Calculated properties

| formula | space group | system | method | calculated minimum direct energy gap [eV] |
|---|---|---|---|---|
| SiGe | #51 | (100) surface, H-terminated 15.8 Å slab | HSE06@PBE | 1.543 |
| Ga2AlAs2Sb | #156 | (11-20) surface, 4.1 Å thick film | HSE06 hybrid DFT | 2.299 |
| WMoSTe3 | #26 | sheet, 2-layer slab | MS2 | 0.776 |
| Cd2AsPSe6 | #146 | sheet, 4-layer slab | DFT-LDA | 0.753 |